Simulation summary

We ran DFT (PBEsol) on Pd8Ni3Pt in P1 (+1.6% [100] uniaxial strain) and found that its density of states within about 0.4 eV of the Fermi level is 1.589 states/eV per atom, its spin polarisation near the Fermi level is -41.65 %, its largest spin moment on one atom is 0.934 μB, its energy relative to the unstrained cell is 1.171 meV/atom and its uniaxial stress, positive in tension is 1.667 GPa.